* Hf3ZrPd4Ge4 in Pm, +1% biaxial strain in the (001) plane, other dimensions held: PBE0 energy relative to the unstrained cell 3.876 meV/atom, mean in-plane stress, positive in tension 3.594 GPa